Computed values

* S/Si(100), coverage 1.7 S nm⁻², adsorbed on the clean p(2×2) buckled-dimer reconstruction, reaction H2S(g) → S(surface) + H2(g), 1.18 nm² supercell: rev-vdW-DF2//r2SCAN+rVV10 (remark: r2SCAN+rVV10 missed its lab check on metals) average reaction energy from zero to this coverage -1.57 eV